With HSE06, we obtain for C<sub>13</sub>H<sub>8</sub>N<sub>2</sub>OTe in C2 a theoretical E<sub>g</sub>^dir of 2.01 eV, a theoretical E<sub>g</sub> (with SOC) of 1.98 eV and a theoretical lowest direct bandgap including spin-orbit interaction of 2.02 eV.